Compound  Space group  System  Functional  Remark  Result
orthorhombic SnSc2MgSi  No. 26  -  LAK  -  reflectance R at λ = 589 nm 52.31 %; refractive index n (λ = 589 nm) 3.148; 589 nm extinction coefficient 3.033; refractive index n (λ = 193 nm) 1.339; 193 nm extinction coefficient 2.440
tetragonal ZnPd2LaMg  No. 119  neutral Mg vacancy defect, 25 atoms per supercell, pure elements as reference  rev-vdW-DF2  doubtful: it includes the strain energy of another functional's geometry  formation energy E_f 1.41 eV
hexagonal Al6Pd4Ca  No. 187  neutral Al vacancy defect (11-fold site), 33-atom supercell  r2SCAN  -  D(E) averaged from about 0.4 eV below to about 0.4 eV above EF 0.356 states/eV per atom
orthorhombic CrCsI3  No. 60  Te replacing I (site 1 of 2), sublattice concentration 1/24  HSEsol  -  cell spin magnetic moment 31 μB; maximum site-projected spin moment 3.816 μB
cubic FeCrTa2  No. 225  Cu replacing Fe, sublattice concentration 1/8  LDA  -  D(E) averaged from about 0.4 eV below to about 0.4 eV above EF 0.695 states/eV per atom
Mg2HfO4  Fd-3m  neutral Mg vacancy, 28-atom cell  r2SCANh  -  calculated maximum gap around the Fermi energy 4.339 eV; calculated energy separation between the highest filled and lowest empty states 0.722 eV; cell spin magnetic moment 2 μB; maximum site-projected spin moment 0.402 μB
trigonal PtHf3S8  No. 164  Ga replacing Pt, sublattice concentration 1/4  MGGAC  -  calculated energy separation between the highest filled and lowest empty states 0.000 eV
(010)-oriented orthorhombic NiTaGe surface  No. 62  3.7 Å thin film  LDA  -  calculated energy band gap 0.00 eV
θ-Ga2Cu  No. 123  -  r2SCAN+D3(BJ)  -  D(E) averaged from about 0.2 eV below to about 0.2 eV above EF 0.236 states/eV per atom; avg. Fermi velocity vF 11.84 10⁵ m/s
hexagonal CuNiSr2Sb2  No. 187  -  PBEsol+DMFT  -  highest long-lived on-site d-electron moment in the paramagnetic (PM) phase 0.198 μB; largest instantaneous d-shell magnetic moment 0.917 μB
orthorhombic Cu2CaO4  No. 53  Hg replacing Cu, sublattice concentration 1/8  TM  doubtful: it includes the strain energy of another functional's geometry  energy of substitution 1.67 eV
monoclinic Y5LaAs6  No. 12  -  MS-PBEl  doubtful: it includes the strain energy of another functional's geometry  formation energy from the elements -1.63 eV per atom
vacancy-ordered double perovskite Cs2TeBr6  Fm-3m  (111) surface, 6.3 Å film  PBEsol  -  IP 5.96 eV
tetragonal Ga2ZnMgBa  No. 119  -  LDA  -  D(E) averaged from about 0.2 eV below to about 0.2 eV above EF 0.459 states/eV per atom
tetragonal ordered Cd0.5Hg0.25Zn0.25S  No. 115  neutral Zn-on-Hg antisite defect, 32 atoms per supercell, pure elements as reference  HSE06  doubtful: it includes the strain energy of another functional's geometry  formation energy E_f -1.42 eV
rhombohedral YNa2KI6  No. 146  neutral H in an interstitial position, 30-atom supercell  optB88-vdW  doubtful  calculated maximum gap around the Fermi energy 1.442 eV
orthorhombic SnGe6SeS4Te2  No. 44  -  PBEsol  doubtful: the cell and its end members may not have kept one structure  energy of mixing ΔE_mix (reference states: SnGe6Se5Te2 and SnGe6S5Te2, both in space group Imm2) 8.117 meV atom⁻¹
LaPdSn  P31m  neutral Pd vacancy (next to 3 La and 6 Sn), 27-atom cell, from the pure elements  TM  doubtful: it includes the strain energy of another functional's geometry  formation energy E_f 2.10 eV
monoclinic VZr2S4Te2  No. 8  neutral H in an interstitial position, 27-atom supercell  PBEsol+DMFT  -  highest long-lived on-site d-electron moment in the paramagnetic (PM) phase 1.779 μB; largest instantaneous d-shell magnetic moment 2.339 μB
Ga2Al2P3Sb  C2  neutral P-on-Al antisite, 32-atom cell  vdW-DF2  -  cell spin magnetic moment 0.001 μB; maximum site-projected spin moment 0.000 μB
hexagonal GaZnTi  No. 194  -  PBEsol  -  D(E) averaged from about 0.4 eV below to about 0.4 eV above EF 0.472 states/eV per atom
Pt3Ag3Te8  R-3m  -  HSE06  -  D(E) averaged from about 0.4 eV below to about 0.4 eV above EF 0.403 states/eV per atom
VSe2  -  2D slab  PBEsol  -  electron affinity χ 5.44 eV
trigonal Cu2Ag7  No. 164  Pb replacing Ag (site 2 of 4), sublattice concentration 1/28  TM  doubtful: it includes the strain energy of another functional's geometry  energy of substitution 0.54 eV